Calculated properties

amorphous SiO2 film surface with an areal OH density of 4.1/nm², reaction [C2F3O2]* + Mo(CO)6 → [C2F3O2]Mo(CO)5* + CO at a full inhibitor layer of CF3COOH (bound by CF3COOH + OH* → C2O2F3* + H2O; 3.4 per nm²), less one molecule per cell,, 1.45 nm² cell
functional: r2SCAN+rVV10
remark: an unconfirmed saddle; one patch of a glass that a learned potential made; the slab has a lower form
Bader charge of the reacting O atom at the transition state: -1.21 e
Bader charge of the reacting Mo atom at the transition state: 1.45 e
Bader charge of the reacting C atom at the transition state: 1.15 e